DFT results

DFT (PBEsol) run on monoclinic La4O3S3 (space group P2/m, no. 10), external pressure of 3 GPa finished: computed bandgap = 1.1 eV
DFT (PBE) run on VSSe, atomically thin sheet, both in-plane lattice constants changed by +0.5% finished: nearest-neighbor distance averaged over all atoms = 2.420 Å, thickness t measured between outermost atomic centres = 3.085 Å, minimum first-shell coordination distance d_min of V = 2.371 Å, longest center-to-vertex distance in the V coordination polyhedron = 2.517 Å
GW (G0W0@PBE) run on Ru4GeSi3 (space group R3) (remark: doubtful: the step to a band edge, which was taken from another method's bands, may not hold here) finished: computed bandgap = 0.3 eV
DFT-LDA run on hexagonal RuCu (space group P-6m2, no. 187) (remark: doubtful: it includes the strain energy of another functional's geometry) finished: enthalpy of formation = 0.4 eV/atom
DFT (PBEsol) run on CdZn3S4 (space group P3m1), -2.4% uniaxial strain along [1-100] finished: volume per atom = 20 Å³/atom
DFT-LDA run on monoclinic Ni2Cu3 (space group C2/m, no. 12), +2.4% biaxial strain parallel to (001), zero out-of-plane strain (remark: doubtful) finished: density of states N(E) averaged over approximately E_F ± 0.2 eV = 0.817 states/eV per atom
r2SCAN meta-GGA run on tetragonal barium titanate (space group P4mm, no. 99) (remark: doubtful: it includes the strain energy of another functional's geometry) finished: enthalpy of formation = -3.5 eV/atom; vs experimental value: formation enthalpy = -1659.8 kJ/mol (298 K)
DFT (PBE) run on tetragonal CoNi2Ge6 (space group I4/mmm, no. 139) finished: volume per atom = 16 Å³/atom
vdW-DF-C09 run on rhombohedral Li2TaSbO6 (space group R3, no. 146) (remark: doubtful) finished: direction-averaged hole mass m_h (harmonic mean) = 2.148 m_0
PET-OMat-S (machine-learned potential) run on tetragonal TaCoCuAl (space group P4mm, no. 99) finished: wavenumber of the lowest-lying optical phonon at the Brillouin zone centre (negative if imaginary) = 129.8 cm^-1
HSE06@PBE run on hafnium diselenide, atomically thin sheet finished: VBM depth below vacuum = 6.0 eV
revPBE run on ZnBi2Te4, atomically thin sheet, both in-plane lattice constants changed by +3.6% (remark: doubtful) finished: direction-averaged hole mass m_h (harmonic mean) = 0.783 m_0